formula & symmetry & case & method & remark & nearest-neighbour Ar–Sc distance, charge state +2 [Å] \\
\hline
cubic Sc2O3 & Ia-3 & interstitial Ar & DD-RSH-CAM & the guest may have taken a host atom's site & 2.44 \\